Q: What does scalar-relativistic ωB97M-V give for the isolated neutral B–Au diatomic system (pair energy minus the sum of the isolated-atom energies, lowest state found) (remark: not checked against measurements)?
A: The interaction energy at a separation of 0.2 Å is 6268.1 eV, the interaction energy at a separation of 0.25 Å is 3861.3 eV, the interaction energy at a separation of 0.3 Å is 2538.3 eV, the interaction energy at a separation of 0.35 Å is 1723.4 eV, the interaction energy at a separation of 0.4 Å is 1201.3 eV and the interaction energy at a separation of 0.45 Å is 860.9 eV.

Q: What does rev-vdW-DF2 give for the reaction MoCp(CO)2(NO)* → MoCp(CO)2* + NO* on Mo(110) precovered with 1.7 (Cp) per nm² (surface cell area 1.75 nm²) (remark: this method missed its lab check on clean surfaces' barriers; an adsorbed state may be short-lived; it may split as it lands; the barrier may be too high, as the path starts above the reactants' lowest state)?
A: The E_a from the adsorbed reactant is 0.67 eV.

Q: What does rev-vdW-DF2 give for F migration toward the interior of NiSi at its Ni/Si-terminated (111) facet (axes b < a < c, the most weakly bound atom of an adsorbed layer of 10.4 F atoms/nm² (8 per cell), with the others left on the surface, from its most stable site on the surface to that up to 2.15 Å deep) (remark: not checked against measurements; metastable, as a structure with a displaced host atom lies lower; the saddle leads to a state with another adatom moved)?
A: The preexponential factor A at 300 °C is 3.7e+12 s⁻¹.

Task: estimate the harmonic transition-state theory on r²SCAN+rVV10//rev-vdW-DF2 result for the fragmentation of surface-bound Al(CH3CH(CH2)CH3)(Cp) into the adsorbates Al(Cp) and CH3CH(CH2)CH3 on NiAl(110) terminated by aluminum and nickel (remark: the same calculation in rev-vdW-DF2 missed its lab check on barriers).
Answer: log10 k_fwd (s⁻¹) at 200 °C 9.0, log10 k_fwd (s⁻¹) at 300 °C 9.5, log10 k_fwd (s⁻¹) at 400 °C 9.9 and log₁₀(k_−1/s⁻¹), reverse step, per site with θ = 1 for each reacting adsorbate, T = 300 °C 7.2